DFT results

Y3Cu3Sb4 (space group I-43d, cubic), Sn-on-Sb substitution
functional: HSE
transition level above valence band (0/-1): 0.01 eV
transition level below conduction band (0/-1): 0.61 eV